Simulation summary

Mg2Pd3Al [Cmmm, no. 65] by r2SCAN meta-GGA => nearest neighbours (Pd–Al) 2.62 Å, nearest neighbours (Mg–Pd) 2.66 Å
CuPdCl4 [P-1, no. 2] by r2SCAN+rVV10 => elastic constant (C45) 4.8 GPa, elastic constant (C46) 2.1 GPa, elastic constant (C56) 0.1 GPa
SrZrSi3O9 [P-6c2] by r2SCAN meta-GGA => bulk over shear modulus 2.16, longitudinal sound speed 7.15 km/s, transverse sound speed 3.82 km/s, mean sound speed 4.27 km/s, Debye temperature 531 K, minimum lattice thermal conductivity 1.4 W/(m K)
MnPt5Zn4 [P4/mmm, no. 123] by r2SCAN meta-GGA => states at the Fermi level 0.23 per eV per atom
BaIrPtGe2 [I-4m2, no. 119] by r2SCAN meta-GGA (remark: metallic, and in good metals electrons carry most of the heat) => bulk over shear modulus 1.82, longitudinal sound speed 3.66 km/s, transverse sound speed 2.06 km/s, mean sound speed 2.30 km/s, Debye temperature 244 K, minimum lattice thermal conductivity 0.55 W/(m K)
LaInBi2 [P4/mmm, no. 123] by r2SCAN+rVV10 => mean Bader charge (La) 1.41 e, mean Bader charge (In) -0.10 e, mean Bader charge (Bi) -0.65 e
LaRhBi2 [P4/nmm, no. 129] by r2SCAN+rVV10 => nearest neighbours (Rh–Bi) 2.75 Å, nearest neighbours (Bi–Bi) 3.25 Å, nearest neighbours (La–Rh) 3.30 Å
K6HBr5 [C2/m] by HSE06 hybrid DFT => computed least direct gap 4.95 eV, computed band gap with spin-orbit coupling 4.81 eV
C28H16Cd2N4O8 [P-1, no. 2] by r2SCAN+rVV10 => computed least direct gap 2.86 eV
MgZnSnO4 [Imma, no. 74] by r2SCAN meta-GGA => r2SCAN gap without the coupling 2.81 eV
La5O2NS4 [C2/m, no. 12] by r2SCAN shifted to the HSE06 gap => refractive index at 589 nm (at 31° from c) 2.48, refractive index at 589 nm (along b) 2.51, refractive index at 589 nm (at 20° from a) 2.57
Y2FeCu [Amm2] by r2SCAN meta-GGA => elastic constant (C44) 33.0 GPa, elastic constant (C55) 34.2 GPa, elastic constant (C66) 35.1 GPa